crystal & system & functional & remark & O 1s binding energy shift without final-state effects, relative to the O average in the defect-free film [eV] & ΔE$_B$(O 1s, initial state) with respect to the same site in the defect-free cell [eV] \\
\hline
non-crystalline In–Ga–Zn oxide with [In]:[Ga]:[Zn] = 2:1:3 & O atom (bonded to 2 In and 1 Zn; 3.44 Å from the defect) at an O vacancy (charge +2; the missing O was bonded to 1 Ga and 3 Zn; nearest metals Zn at 2.2 Å, Ga at 2.2 Å, Zn at 2.2 Å, Zn at 2.6 Å and Ga at 3.2 Å) & r2SCAN & not checked against measurements; a learned potential made the glass; includes a lasting rearrangement of the glass; without the cell's charged background, about 0.2 eV higher per unit of positive charge; with the core hole its sign may differ & -0.40 & 0.13 \\
amorphous Ga-Zn oxide (Ga:Zn = 1:2) & O atom (bonded to 4 Zn; 2.13 Å from the defect) at an O vacancy with one H 3.9 Å away (charge -1; as H on metal; the missing O was bonded to 4 Zn; the metals nearest to the vacant site are Zn at 1.6 Å, Zn at 1.8 Å, Zn at 1.9 Å, Zn at 2.1 Å and Zn at 2.9 Å) & r2SCAN & not checked against measurements; a learned potential made the glass; it may ionize in a larger cell; metals trap two of the electrons, and in HSE06 such forms are almost never as stable as charge +1; without the cell's charged background, about 0.2 eV higher per unit of positive charge; with the core hole its sign may differ & -0.25 & -0.29 \\